At the r²SCAN+SOC level, holes in CaBi2O4 (space group C2/m) shows a Seebeck coefficient (1e+18 cm⁻³ doping, 300 K) of 716 uV/K, a Seebeck coefficient (1e+19 cm⁻³ doping, 300 K) of 518 uV/K, a Seebeck coefficient (1e+20 cm⁻³ doping, 300 K) of 321 uV/K and a Seebeck coefficient (1e+21 cm⁻³ doping, 300 K) of 140 uV/K.